First-principles data

When Y_Au in cubic intermetallic AuAl2 [Fm-3m, no. 225] (rich limits set by the pure elements or spontaneous vacancies, ignoring other compounds) is calculated with optB86b-vdW on r2SCAN geometries (remark: not checked against measurements), the defect formation energy of dissolved Y, Au-rich chemical potentials, bulk Y reference is 3.01 eV and the defect formation energy of dissolved Y, Al-rich chemical potentials, bulk Y reference is 1.69 eV.
When Bi_Si in orthorhombic ZrSi2 (zirconium silicide) [Cmcm, no. 63] (the lowest of the inequivalent sites, rich limits set by the pure elements or spontaneous vacancies, ignoring other compounds) is calculated with optB86b-vdW on r2SCAN geometries (remark: not checked against measurements), the defect formation energy of dissolved Bi, Zr-rich chemical potentials, bulk Bi reference is 0.83 eV and the defect formation energy of dissolved Bi, Si-rich chemical potentials, bulk Bi reference is 1.83 eV.